We ran binary-encounter-Bethe (BEB) theory on G0W0 levels//ωB97X-D3(BJ) on gaseous GaH(PH3) (name: hydrido(phosphine)gallium) (remark: not checked against measurements) and found that its total EI cross section (8 eV) is 0.0843 Å², its total EI cross section (10 eV) is 0.760 Å², its total EI cross section (12 eV) is 1.65 Å², its total EI cross section (15 eV) is 2.99 Å², its total EI cross section (20 eV) is 5.32 Å² and its total EI cross section (30 eV) is 8.04 Å².
When the second intermediate in the aqueous cleavage of the Si-Si bond of SiH2(SiH3)-SiH3 (a cluster model of silicon) by HF2⁻ (no further explicit waters, etchant at 1 mol/L, associative path; at this point: with the bond broken and a new group on the center) is calculated with ωB97M-V/SMD//B3LYP-D4, the Wiberg index of the scissile Si–Si bond to the leaving group is 0.25, the net atomic charge of the silicon centre from intrinsic atomic orbitals is 0.82 e, the intrinsic atomic orbital (IAO) charge of the departing silicon is -0.11 e and the Wiberg bond index of the newly formed Si–F bond is 0.52.
We ran harmonic transition-state theory on RPBE//rev-vdW-DF2 on the splitting of surface-bound HI into hydrogen and iodine adatoms on the (110) face of molybdenum already carrying 12.5 CO per square nanometer (surface cell area 1.12 nm²) (remark: the saddle is mainly another motion than the bond's breaking) and found that its log10(k<sub>f</sub>/s⁻¹) at 200 °C is -10.3, its log10(k<sub>f</sub>/s⁻¹) at 300 °C is -6.6, its log10(k<sub>f</sub>/s⁻¹) at 400 °C is -3.9, its common logarithm of the rate constant of the back reaction in s⁻¹ per site, at 300 °C and unit coverages is -0.5 and its log10(reaction probability per collision from the gas) at 300 °C, site blocking by the layer ignored is -21.1.
We ran r²SCAN on an O atom (bonded to 2 In, 1 Ga and 1 Zn; 2.91 Å from the defect) at an O vacancy with one H 2.1 Å away (charge -1; as H on metal; the missing O was bonded to 1 In, 1 Ga and 1 Zn; the metals nearest to the vacant site are Zn at 1.5 Å, Ga at 1.6 Å, In at 2.4 Å, Ga at 3.1 Å and Zn at 3.3 Å) in amorphous InGaZnO_x (In/Ga/Zn molar ratio 1/3/2) (remark: not checked against measurements; a learned potential made the glass; the structure isn't a minimum in HSE06; metals trap two of the electrons, and in HSE06 such forms are almost never as stable as charge +1; without the cell's charged background, about 0.2 eV higher per unit of positive charge; with the core hole its sign may differ) and found that its O 1s BE shift (initial state only) vs. mean O BE of the defect-free film is 0.23 eV and its initial-state chemical shift of the O 1s XPS binding energy from the same atom's defect-free value is 0.10 eV.
We ran r²SCAN on a Hf atom (bonded to 6 O at 2.02 to 2.18 Å and 1 H at 2.10 Å; bonded to the added H; 5.4 Å into the monoclinic HfO2(010) from the electrode's outer plane) at interstitial H (4.1 Å into the monoclinic HfO2(010) from the electrode's outer plane) in a stack of (010)-oriented monoclinic HfO<sub>2</sub> between (110)-oriented molybdenum electrodes with an additional 5.6 oxygen atoms per square nanometre (remark: one small model of the interface; includes a wider rearrangement of the stack; atoms move off their sites) and found that its ground-state Bader charge of Hf is 2.68 e.
We ran harmonic transition-state theory on RPBE//rev-vdW-DF2 on the reaction Ru(EtCp)2* → Ru(EtCp)* + (EtCp)* on Ru(0001) precovered with 3.8 CO per nm² (surface cell area 1.59 nm²) (remark: the saddle is mainly another motion than the bond's breaking; may be too fast, as any rise to the separated fragments isn't counted; the reactant is unbound in this method, so this means little) and found that its log10(k<sub>f</sub>/s⁻¹) at 200 °C is -3.8, its log10(k<sub>f</sub>/s⁻¹) at 300 °C is -1.0 and its log10(k<sub>f</sub>/s⁻¹) at 400 °C is 1.0.
When the band of the bend of GeH bonded to three Ge (8 modes per cell) at the reacting site after the step S-H* + HfCl4 → S-HfCl3* + HCl on Ge(100)-(2×1) with 0.5 ML SH and 0.5 ML H (one of each on every dimer, SH all on one side of the row) (cell area 1.3 nm²) is calculated with r²SCAN+rVV10 (remark: not checked against measurements; the product may have lower forms), the infrared intensity I<sub>⊥</sub> (per cell, field perpendicular to the surface plane) is 1.4 km/mol.
We ran r²SCAN on Hf on Si's site next to a vacancy of N in β-Si3N4 [P63/m] (charge -3, on the N site with 3 Si at 1.73 to 1.74 Å, atom: Hf with 3 N at 2.05 to 2.09 Å and 2 Si at 2.57 Å, part of the defect) (remark: the vacancy's electrons may be shared out unevenly) and found that its ground-state Bader charge of Hf is 1.72 e.
We ran RPBE on a single Ir adatom on one layer of pseudomorphic Cu on Ir(111) (remark: not checked against measurements; it's partly embedded in the top layer; the added element's arrangement is assumed) and found that its E<sub>a</sub> for hopping along the fast-diffusion direction is 0.458 eV and its E<sub>exch</sub>, barrier for swapping with a top-layer atom is 0.065 eV.
We ran r²SCAN-D4/SMD//B3LYP-D4 on the aqueous oxidation of the Ge-Ge bond of GeH(OH)2-GeH3 (a cluster model of germanium) by H2SO5 (3 further explicit waters, etchant at 1 mol/L, its parts already together, multistep oxidation) (remark: this method missed its lab check; B3LYP-D4 and ωB97M-V disagree, so the saddle may be misplaced; ωB97M-V's barriers for Ge and SiGe are far above those from measured etch rates) and found that its Gibbs energy of activation at 25 °C taken as the largest increase from the reactants or any preceding minimum is 47.3 kJ/mol and its log10 of the per-bond transition state theory rate in s⁻¹ at 25 °C with 1 M preformed etchant complex is 4.5.
When an In atom (bonded to 5 O at 2.07 to 2.54 Å) in amorphous In-Ga-Zn oxide (In:Ga:Zn = 4:1:1) (defect-free, quenched sample 6) is calculated with LAK on r²SCAN geometries (remark: such values missed their lab check, which had only other elements; a learned potential made the glass), the ¹¹⁵In quadrupolar coupling constant C_Q is -173 MHz.
When a surface Al atom (bonded to 3 O, and to C of the adsorbate; 0.3 Å above the adsorbate-free surface's top heavy atom) beside intact adsorbed CF2 on clean (0001) face of Al<sub>2</sub>O<sub>3</sub> in the alpha phase (at a coverage of 0.73/nm²) is calculated with r²SCAN ΔSCF on r²SCAN+rVV10 geometries (remark: its lab check passed, but had no case like this; at best metastable, as a reacted form is lower), the aluminum 2p3/2 core-electron binding energy shift (ΔCEBE) from the same level in the substrate is 0.00 eV, the Al 2p3/2 BE shift from the substrate line (initial-state part only) is -0.38 eV and the Al 2p3/2 final-state shift vs. the substrate line is 0.38 eV.
When Zn<sub>0.67</sub>Mg<sub>0.33</sub>O (wurtzite), Ga content 8.33% of cation sites, compensating cation vacancies 4.17% of cation sites (zero stress, single Zn<sub>26</sub>Mg<sub>16</sub>Ga<sub>4</sub>O<sub>48</sub> SQS, monodomain state) is calculated with LDA (remark: the same calculation in r2SCAN+rVV10 missed its lab check), the d33 piezoelectric coefficient is 27.7 pm/V, the d31 piezoelectric coefficient is -11.1 pm/V, the d15 piezoelectric coefficient is -11.3 pm/V and the d<sub>33</sub>,f of a substrate-clamped film along the c axis is 12.36 pm/V.
We ran DD-PBE0 on HSE06 geometries on N on O's site next to N on O's site in HfZrO4 [Pc] (polar orthorhombic phase, Hf and Zr in alternate (001) planes, charge +1, spin 1/2, on the O site with 1 Hf and 2 Zr at a mean 2.11 Å and the O site with 1 Hf and 2 Zr at a mean 2.11 Å, about C1 symmetry, nucleus: Zr with 5 O at 2.05 to 2.22 Å and 2 N at 2.06 to 2.20 Å, 2.06 Å from the atom with the most spin) and found that its e²qQ/h (⁹¹Zr) is 53.2 MHz and its Voronoi atomic spin population ρ is -0.001 electrons.
When the gas-phase dissociative ionization e⁻ + SnMe2(NMe2) → SnMe2 + NMe2⁺ (rearranged) + 2 e⁻ is calculated with CCSD(T)//ωB97X-D3(BJ) (remark: not checked against measurements), the thermochemical reaction threshold ΔE(0 K) is 7.36 eV.
When a defect pair of Ti incorporated on the Mg sublattice and Al incorporated on the Mg sublattice in MgO (magnesia) (charge 0, spin 3/2, about C2v symmetry, nucleus: O with 5 Mg at 2.00 to 2.10 Å and 1 Ti at 2.23 Å, 2.23 Å from the atom with the most spin, mean of 2 alike, the higher in isotropic coupling's size of 2 such) is calculated with DD-PBE0 on HSE06 geometries, the ¹⁷O hyperfine coupling (A<sub>xx</sub> + A<sub>yy</sub> + A<sub>zz</sub>)/3 is -1.94 MHz, the uniaxial hyperfine constant b of the oxygen-17 nucleus (A∥ = a + 2b) is 1.28 MHz, the C<sub>Q</sub>(¹⁷O) is -0.08 MHz and the Voronoi atomic spin population ρ is 0.072 electrons.